{"compound": "wurtzite GaN", "space_group": "No. 186", "system": "Ni atom occupying a Ga lattice site, charge -1, spin 1, about C1 symmetry, nucleus: Ga with 4 N at 1.90 to 1.96 Å, 3.21 Å from the atom with the most spin", "method": "HSE06", "remark": "the isotropic part lacks core polarization", "principal value of A(⁶⁹Ga) closest to zero [MHz]": -8.41, "gallium-69 hyperfine parameter along the principal axis of second-strongest coupling [MHz]": -10.2, "largest-magnitude principal value of the ⁶⁹Ga hyperfine tensor [MHz]": -10.5}